(110)-oriented cupric telluride surface in Fm-3m, 9.5 Å thin film
functional: r2SCAN
work function Φ: 4.7 eV

(11-20)-oriented HfNb2VC4 surface in R3m, 6.3 Å thin film
functional: r2SCAN
work function Φ: 3.8 eV

(111)-oriented fluorite-type platinum dialuminide surface, 17.0 Å thin film
functional: RPBE
work function Φ: 4.0 eV

(0001)-oriented Sr3CrN3 surface in P63/m, 7.8 Å thin film
functional: PBEsol
remark: doubtful: a reported test of magnetic order or of stability may not show what is said of it
work function Φ: 2.6 eV

(100)-oriented TiSiGe surface in C2/m, 13.7 Å thin film
functional: LDA
work function Φ: 4.4 eV

breithauptite (NiSb) in P63/mmc, (11-20) surface, 3.9 Å film
functional: PBEsol
work function Φ: 4.3 eV

tellurium, (001) slab, ≈10-Å-thick layer
functional: PBE+SOC
work function Φ: 4.4 eV

(11-20)-oriented PtCu surface in P-6m2, 8.2 Å thin film
functional: PW91
work function Φ: 4.7 eV

TaSSe in R3m, 2D slab, 3 monolayers
functional: PBE+D3(BJ)
remark: doubtful
work function Φ: 5.7 eV

Ta2Nb3CN4 in I4/mmm, (110) surface, 8.8 Å film
functional: PBE
work function Φ: 3.1 eV

(100)-oriented GaAl3 surface in P21/m, 19.9 Å thin film
functional: PBE
work function Φ: 4.2 eV

(110)-oriented Ru2Cu3Al5 surface in C2/m, 7.9 Å thin film
functional: PBEsol
work function Φ: 4.5 eV

NbSn2Se6 in C2/m, 2D slab, 2 monolayers
functional: PBE
work function Φ: 5.4 eV

BaTaS3 in P63/mmc, (10-10) surface, 17.6 Å film
functional: PBE
work function Φ: 3.0 eV

(010)-oriented marcasite-type ruthenium ditelluride surface in Pnnm, 9.6 Å thin film
functional: PBEsol
work function Φ: 4.7 eV

TaNbP2 in P-6m2, (11-20) surface, 8.3 Å film
functional: r2SCAN
work function Φ: 4.1 eV

rutile VO2 in P42/mnm, (100) surface, 9.1 Å film
functional: PBEsol
remark: doubtful
work function Φ: 5.8 eV
expt.: VO2 (P21/c): work function 4.81 eV

WReSe4 in Cm, 2D slab, 2 monolayers
functional: optB88-vdW
work function Φ: 4.4 eV

Pb, (0001) film, about 12 Å thick, with Sn for the outermost Pb
functional: MS2
work function Φ: 4.2 eV

γ-TiCu in P4/nmm, (001) surface, 17.8 Å film
functional: PBEsol
work function Φ: 4.2 eV

(010)-oriented NiCuAl surface in Imm2, 8.3 Å thin film
functional: PBE
work function Φ: 4.3 eV

(110)-oriented zincblende boron antimonide surface, 5.5 Å thin film
functional: RPBE
work function Φ: 4.9 eV

In2BiTe3, (10-10) slab, ~8 Å slab cut parallel to the {211} planes of the cubic parent structure
functional: PW91
work function Φ: 4.2 eV

(11-20)-oriented LiNiSSe surface in P3m1, 3.5 Å thin film
functional: PBE+rVV10L
work function Φ: 5.4 eV